First-principles data

compound & space group & functional & remark & ΔH$_{mix}$ relative to LaNbO$_{4}$ (I41/a) and YNbO$_{4}$ (I41/a) [meV/atom] \\
\hline
LaYNb$_{2}$O$_{8}$ & I$\bar{4}$ & hybrid DFT (HSE06) & doubtful: the cell and its end members may not have kept one structure & 14.29 \\